RbMnSb [P4/nmm, no. 129] / PET-OMat-S (machine-learned potential) / shear modulus (Hill average): 10.97 GPa / Young's modulus (Hill average): 26.99 GPa / Poisson's ratio (Hill average): 0.230 / longitudinal speed of sound in a polycrystal: 2.683 km/s / transverse speed of sound in a polycrystal: 1.589 km/s / elastic Debye temperature: 162.7 K
NaLaPd10 [P6/mmm, no. 191] / DFT (PBE) / volume: 19 Å³/atom
beta-Si3N4 [P63/m], started as P63 / DFT (PBE) / elastic constant C33: 523.1 GPa / elastic constant C44: 100.2 GPa / energy relative to the P63/m structure: -0.02 meV/atom [measured: C33 = 600 GPa (β), C44 = 120 GPa (β, single crystal, single-crystal grains in sintered ceramic)]
WRh [Pm-3m], on the lattice of WMo / DFT (LDA) / density of states within about 0.2 eV of the Fermi level: 1.808 states/eV per atom / mean Fermi velocity: 3.793 10⁵ m/s
Y2PTe2S [P-3m1, no. 164], at 4 GPa / DFT (r2SCAN) / volume: 23 Å³/atom
LuFe6Ge3Si3 [P-6m2, no. 187], ε = +2.4% along [0001], all other strain components zero / MS2 / density of states within about 0.4 eV of the Fermi level: 0.501 states/eV per atom / spin polarisation near the Fermi level: -26.07 % / largest spin moment on one atom: 1.501 μB
Al4As3Sb [Amm2] / DFT (r2SCAN) (remark: doubtful) / electron effective mass: 0.21 m_e
hexagonal gadolinia, biaxial ε∥ = +1%, (0001) plane / rigid-ion Morse (force field) / energy relative to the unstrained cell: 1.723 meV/atom / mean in-plane stress, positive in tension: 1.842 GPa